Simulation summary

Task: estimate the r2SCAN+rVV10 result for a freestanding (10-10)-oriented α-Al2O3 (corundum structure, R-3c) film 12 cation layers thick (indexed in a 4.8 × 4.8 × 13.0 Å basis, double-sided H2O adsorption, 3 per side per 62 Å² cell) (remark: not checked against measurements).
Answer: E − E(bulk R-3c corundum + free H2O) at 0 K 151.4 meV per cation